{"compound": "Au2Ag", "space_group": "Fddd", "system": "Cd substituting for Ag, 1 in 8", "method": "HSE06", "substitutional energy [eV]": -0.48}